First-principles data

According to PBE0, Ba1 Cr1 Cu1 S2 Te1 (P2_1/m, no. 11) (remark: doubtful: it includes the strain energy of another functional's geometry) has a mixing energy relative to BaCuCrTe3 and BaCuCrS3 in the P21/m structure of 40.66 meV/atom.